DFT results

| compound | system | method | remark | result |
|---|---|---|---|---|
| α-cristobalite SiO2(101) with 4.9 single silanols per nm² | band of the bend of CH bonded to two C and Hf (mixed with the C-C stretch of CH bonded to two C and Hf; the 2nd highest in wavenumber of 4 such; 6 modes per cell) at the reacting site after the step O-H* + Hf(MeCp)2Me(OMe) → O-Hf(MeCp)2Me* + MeOH, 1.6 nm² cell | DFT-PBEsol | not checked against measurements; the product may have lower forms; rough, from few k-points | infrared intensity per cell, sum of the two in-plane polarizations 33 km/mol |
| Si(001)-2×1 with adsorbed H on all spectator sites | band of the twist of GeH2 bonded to Ge and Si (mixed with the wag of GeH2 bonded to Ge and Si; one mode per cell) at the reacting site after the step Ge2H6(g) → Ge2H5* + H* (at the two atoms of one dimer (bare Si and bare Si)), in-plane cell area of 2.4 nm² | DFT-PBEsol | not checked against measurements; the product may have lower forms | out-of-plane IR intensity per cell 14 km/mol |